Calculated properties

1. YbPdPb(10-10) [P-62m], thickness t = 6.8 Å: PBEsol (remark: doubtful) density of states N(E) averaged over approximately EF ± 0.2 eV 3.454 states/eV per atom
2. CaPdCuGa(11-20) [R3m], thickness t = 17.1 Å: rMS-RPBEl (remark: doubtful: it includes the strain energy of another functional's geometry) surface energy σ 1.05 J m⁻²
3. CsKAs3 [Fmmm]: HSE06 atomic volume 37.1 Å³/atom
4. ScInAl2N4(0 1 0) [C2/m], thickness t = 6.1 Å: r2SCAN+rVV10 electron affinity (EA) 3.56 eV
5. KAlS2 [C2], neutral K vacancy, 32-atom cell, from the pure elements: HSE06 (remark: doubtful: it includes the strain energy of another functional's geometry) E_form 4.31 eV
6. CoNiSi(1 1 0) [Pnma], thickness t = 5.9 Å: r²SCAN mean nearest-neighbor separation 2.278 Å, geometric slab thickness excluding atomic radii 5.129 Å, closest atom–atom distance 2.223 Å
7. Ga3AlP4 [P3m1], substitutional Pb impurity at the Al site (PbAl) (site 1 of 2), substituted fraction x = 1/6: HSE06 (remark: doubtful) total spin moment ms of the cell 0.500 μB, maximum atom-resolved spin moment 0.062 μB
8. Ca2PbI6 [P-31m], neutral I vacancy (VI), 27-atom cell, chemical potentials of the pure elements: MACE-MPA-0+D3(BJ) (machine-learned potential) E_form 2.67 eV
9. Pd6Cu2Ge [P-62m]: WC density of states N(E) averaged over approximately EF ± 0.2 eV 0.463 states/eV per atom
10. HfCuSiAs(1 0 0) [P4/nmm], thickness t = 3.6 Å: rMS-RPBEl density of states N(E) averaged over approximately EF ± 0.2 eV 0.357 states/eV per atom
11. Cs2CaSe2 [C2/c], substitutional As impurity at the Se site (AsSe), substituted fraction x = 1/12: PBEsol total spin moment ms of the cell 1 μB
12. YHfSb, slab cut parallel to the (100) plane, thickness ≈ 8 Å, indices referred to the ordered cell, Lu substituted for the outermost Y: HSE06 calculated E_gap 0.00 eV
13. AuAgCuIn(11-20) [P3m1], thickness t = 4.5 Å: r²SCAN calculated E_gap 0.00 eV
14. Ni2HfGe2(1 0 0) [I4/mmm], thickness t = 3.8 Å: r²SCAN surface energy σ 1.68 J m⁻²
15. rock-salt GaTe [Fm-3m]: LDA density of states N(E) averaged over approximately EF ± 0.4 eV 0.389 states/eV per atom
16. Ga4AlPSb4 [R3m], substitutional Si impurity at the Ga site (SiGa) (site 3 of 4), substituted fraction x = 1/12: HSE06 substitution energy E_sub 1.56 eV
17. BaGa2Ge2(0 1 0) [Cmcm], thickness t = 10.7 Å: HSE06 calculated E_gap 0.00 eV
18. SnSi3(1 0 0) [Pmmn], 10.1 Å thick hydrogen-passivated film: MS-B86bl calculated E_gap 1.44 eV
19. BaBi2O6 [P-31m], substitutional Se impurity at the O site (SeO), substituted fraction x = 1/18: MACE-MPA-0 (machine-learned potential) substitution energy E_sub 1.61 eV
20. Ba2RuInO6 [Fm-3m], substitutional N impurity at the O site (NO), substituted fraction x = 1/18: PBEsol (remark: not the ground state; doubtful: the moment doesn't fit the electron count, so bands are partly filled on this k-mesh) total spin moment ms of the cell 5.877 μB, maximum atom-resolved spin moment 1.566 μB
21. As2OS2 [P1]: HSE06+D3 unit-cell parameter a 4.471 Å, lattice parameter b 5.581 Å, c-axis lattice parameter 8.927 Å, volumetric mass density 3.506 g/cc, mean nearest-neighbor separation 2.075 Å, mean interlayer d-spacing 5.111 Å
22. Sr4PdZn3 [Pmm2], substitutional Au impurity at the Zn site (AuZn) (site 3 of 3), substituted fraction x = 1/12: r²SCAN substitution energy E_sub -1.27 eV
23. GdAl2Si2(11-20) [P-3m1], thickness t = 4.2 Å: r2SCAN+SOC (remark: doubtful: it includes the strain energy of another functional's geometry) surface energy σ 1.14 J m⁻²
24. CaH2O2 [P-3m1]: r2SCAN+D3(BJ) unit-cell parameter a 3.567 Å, c-axis lattice parameter 4.766 Å [measured: a = 3.592, c = 4.906 Å (Cd(OH)2 type, 293 K, neutron diffraction)]